Within r2SCAN ΔSCF on r2SCAN+rVV10 geometries, a surface Cu atom (bonded to 9 Cu, and to N of the adsorbate; 0.2 Å above the adsorbate-free surface's top heavy atom) beside intact adsorbed SiH2(NEt2)2 on bare Cu(111) (coverage 0.67 per nm²) (remark: its lab check passed, but had no case like this) is found to have a Cu 2p3/2 binding energy (referenced to the Fermi level, calibrated to one measured line) of 932.56 eV, a Cu 2p3/2 CLS relative to the substrate component of -0.24 eV, a Cu 2p3/2 core-level shift excluding final-state screening, relative to the same line of the substrate of -0.29 eV and a Cu 2p3/2 final-state shift vs. the substrate line of 0.05 eV.
Within r2SCAN ΔSCF on r2SCAN+rVV10 geometries, a surface Cu atom (bonded to O, and to O of the adsorbate; 0.6 Å below the adsorbate-free surface's top heavy atom) beside intact adsorbed EtOH on bare, unpassivated (111) Cu2O (coverage 0.81 per nm²) (remark: its lab check passed, but had no case like this; another termination may be more stable; the surface is metastable, as it has a lower form; includes a rearrangement of the slab; its calibration, in a metal, may not carry over; less sure for a transition metal in a compound) is found to have a Cu 2p3/2 core ionization energy (relative to the vacuum level of the surface with no adsorbate, calibrated using one experimental peak) of 937.69 eV.